DFT results

Q: What does B3LYP give for S$_{\mathrm{Se}}$ (site 1 of 3) in wurtz-stannite MgCu$_{2}$SiSe$_{4}$ (1 out of 16)?
A: The computed widest gap near the Fermi level is 2.282 eV and the computed gap between filled and empty levels is 2.282 eV.

Q: What does r2SCAN give for V$_{\mathrm{Li}}$[0] in monoclinic RbLiCdS$_{2}$ (space group C2/m, monoclinic) (calculated in a cell of 30 atoms)?
A: The computed widest gap near the Fermi level is 2.419 eV and the computed gap between filled and empty levels is 0.000 eV.